Simulation summary

formula; space group; system; theory; remark; net spin moment of the cell [μB]; largest spin moment on one atom [μB]
ZrSiC2; P6_3mc; neutral Vac_C defect (4-fold site), 32-atom cell; WC; doubtful; 0.478; 0.110